| formula | symmetry | case | theory | largest on-site spin moment [μB] | E_strain [meV per atom] | half-trace of the in-plane stress tensor (compression negative) [GPa] |
|---|---|---|---|---|---|---|
| Cs2F5MoO | I4mm | -1.2% equibiaxial strain in (001) | r2SCAN meta-GGA | 0.534 | 0.462 | -0.302 |